At the rev-vdW-DF2 level, monoclinic GeTe$_{3}$O in Cm shows a density of 5.784 g/cm³, a mean distance to the nearest neighbour of 2.398 Å, a lattice constant a of 14.85 Å, a lattice constant b of 4.171 Å, a lattice constant c of 9.842 Å and a β of the conventional cell of 117.3 °.
At the PBEsol level, trigonal Cs$_{2}$NaBr$_{3}$ in P$\bar{3}$m1 shows a density of 3.761 g/cm³, a mean distance to the nearest neighbour of 3.331 Å, a lattice constant a of 4.733 Å, a lattice constant c of 12.03 Å and a mean distance from the Br site to its first shell of neighbours of 3.331 Å.
At the PBEsol level, spinel CdIn$_{2}$O$_{4}$ in Fd$\bar{3}$m shows a density of 6.973 g/cm³, a mean distance to the nearest neighbour of 2.184 Å, a lattice constant a of 9.180 Å and a mean distance from the Cd site to its 4 nearest neighbours of 2.195 Å. Measurements on CdIn2O4 (Fd-3m) find a density of 6.92 g/cm³ (spinel, powder) and a = 9.167 Å (spinel).
At the PBEsol level, Cs2Mg5Sn3 in I4/mmm shows a density of 4.016 g/cm³, a mean distance to the nearest neighbour of 3.129 Å, a lattice constant a of 5.035 Å, a lattice constant c of 24.25 Å and a mean distance from the Cs site to its 9 nearest neighbours of 3.933 Å.
According to PBEsol, hexagonal ordered Ta$_{0.5}$Nb$_{0.5}$C in P$\bar{6}$ has a density of 10.37 g/cm³, a mean distance to the nearest neighbour of 2.156 Å, a lattice constant a of 5.242 Å, a lattice constant c of 6.012 Å and a mean distance from the C site to its 5 nearest neighbours of 2.178 Å.
According to PBEsol, monoclinic Li$_{3}$Al$_{2}$NiO$_{6}$ in C2/m has a density of 3.906 g/cm³, a mean distance to the nearest neighbour of 1.931 Å, a lattice constant a of 4.942 Å, a lattice constant b of 8.339 Å, a lattice constant c of 5.053 Å and a β of the conventional cell of 110.4 °.
At the PBE level, bcc In shows a density of 6.900 g/cm³, a mean distance to the nearest neighbour of 3.299 Å, a lattice constant a of 3.809 Å and a mean distance from the In site to its 8 nearest neighbours of 3.299 Å. When In (distorted ccp, I4/mmm) is measured, the density is 7.31 g/cm³.
According to PBEsol, rhombohedral Na$_{2}$BiPO$_{6}$ in R$\bar{3}$ has a density of 5.938 g/cm³, a mean distance to the nearest neighbour of 1.877 Å, a lattice constant a of 5.377 Å, a lattice constant c of 12.80 Å and a mean distance from the P site to its 6 nearest neighbours of 1.733 Å.
According to r²SCAN, orthorhombic Pb$_{4}$C$_{3}$Ge in Amm2 has a density of 8.872 g/cm³, a mean distance to the nearest neighbour of 2.367 Å, a lattice constant a of 3.877 Å, a lattice constant b of 7.981 Å, a lattice constant c of 11.34 Å and a mean distance from the Pb site to its first shell of neighbours of 2.372 Å.
At the PBEsol level, orthorhombic Mn$_{2}$FePtPd$_{4}$ in Pmm2 (remark: not the ground state) shows a density of 11.54 g/cm³, a mean distance to the nearest neighbour of 2.659 Å, a lattice constant a of 3.902 Å, a lattice constant b of 3.910 Å, a lattice constant c of 7.416 Å and a mean distance from the Pd site to its 12 nearest neighbours of 2.726 Å.
According to PBE, orthorhombic ZnSnN$_{2}$ in Pca2$_{1}$ has a density of 6.260 g/cm³, a mean distance to the nearest neighbour of 2.049 Å, a lattice constant a of 5.900 Å, a lattice constant b of 6.870 Å and a lattice constant c of 5.552 Å.
According to PBE, orthorhombic ordered Hf$_{0.25}$Zr$_{0.75}$Si$_{2}$ in Amm2 has a density of 5.610 g/cm³, a mean distance to the nearest neighbour of 2.580 Å, a lattice constant a of 7.352 Å, a lattice constant b of 3.700 Å, a lattice constant c of 14.73 Å and a mean distance from the Zr site to its 10 nearest neighbours of 2.813 Å.